Compound & Functional & Remark & Log10 of the desorption rate constant in s⁻¹ (200 °C) & Log10 of the desorption rate constant in s⁻¹ (300 °C) & Log10 of the desorption rate constant in s⁻¹ (400 °C) \\
\hline
CuI adsorbed on Al/Cu-terminated η2-CuAl(001) (axes b < c < a) & detailed balance with unit sticking on optB88-vdW//rev-vdW-DF2 & the same calculation in rev-vdW-DF2 missed its lab check on binding energies & -18.7 & -12.7 & -8.5 \\
HCHO on Al/Cu-terminated θ-CuAl2(101) & detailed balance with unit sticking on optB88-vdW//rev-vdW-DF2 & the same calculation in rev-vdW-DF2 missed its lab check on binding energies & 0.3 & 3.2 & 5.2 \\
CH2CHCCH/Ni2Al3(10-11) (Al-terminated) & detailed balance with unit sticking on rev-vdW-DF2 & this method missed its lab check on binding energies & -19.1 & -12.4 & -7.7 \\